DFT results

## ordered WS₁.₅Te₀.₅ (space group P3m1, #156), neutral sulfur vacancy (site 3 of 3), 24-site supercell
LDA results
highest spin moment of any atom: 0.003 μB

## Au (gold), (110) surface, 13.0 Å thick layer
PBEsol+D3(BJ) results
electronic density of states near the Fermi level (within about 0.2 eV): 0.239 states/eV per atom

## InGa₂AsSb₂ (space group P3m1, #156), (112̄0) surface, 4.3 Å thick layer
SevenNet-0 (machine-learned potential) results
E_surf: 0.3 J m⁻²

## RhPt (space group R3̄m, #166), (101̄0) surface, 6.3 Å thick layer
GGA-PBE results
workfunction: 5.1 eV

## PdHg₂Al (space group Pm, #6)
GGA-PBEsol results
Hg–neighbour distance averaged over the 10 closest atoms: 2.987 Å

## SnSi₄C₃Ge₂ (space group P3m1, #156), neutral silicon vacancy (site 3 of 4), 30-atom supercell, referenced to the pure elements
optB88-vdW results
remark: doubtful: it includes the strain energy of another functional's geometry
ΔEf: 2.0 eV

## zinc blende aluminum monophosphide
HSE results
calculated band gap: 2.3 eV
measured: band gap 2.45 eV (zincblende, 298 K, indirect)

## CuO (copper monoxide) (space group P4₂/mmc, #131), (101) surface, 10.3 Å thick layer
SevenNet-l3i5 (machine-learned potential) results
E_surf: 0.6 J m⁻²